Simulation summary

Q: What does r2SCAN give for the C$_{O}$-H$_{i}$ associate in beta-Ga$_2$O$_3$ (charge +3, at a 3-fold site of O, C1 but nearly Cs symmetry, local vibrational mode: the 2nd highest of 5, a bend or wag of H across its bond to C)?
A: The KE(defect H)/KE(mode) is 0.82, the KE(defect C)/KE(mode) is 0.14 and the squared amplitude of the normalised mass-weighted eigenvector on one O atom at a distance of 1.46 Å from the defect C is 0.02.

Task: estimate the r2SCAN result for F on N's site next to F on N's site in wurtzite GaN in P63mc (charge +2, C1 symmetry, local vibrational mode: the 2nd highest of 2, in a phonon gap).
Answer: fraction of the mode's kinetic energy on the defect F atom that is farther from its nearest Ga 0.38, modal KE fraction on the defect F with the smaller d$_{min}$(F–Ga) 0.12, squared amplitude of the normalized mass-weighted eigenvector on a Ga atom 2.05 Å from the defect F 0.04 and displacement angle θ from the c axis (defect F with the longer nearest-Ga distance) 69 °